The (100) surface of Y2Al3Si2 (C2/m) (19.8 Å film) was studied in HISS, where its calculated band gap equals 0.00 eV. Within DFT-HSE06, Si₄CSn₃ (Pmm2) is found to have a calculated band gap of 0.00 eV. A (010)-oriented film of Ba₂YS₃ (about 13 Å thick (on the ordered crystal's own axes), with Se for the outermost S) was studied in DFT-HSE06, where its calculated band gap equals 0.00 eV. a Nb₃Ni₅Sb₅(100) slab (C2) (9.2 Å film) was studied in DFT-PBEsol, where its calculated band gap equals 0.00 eV.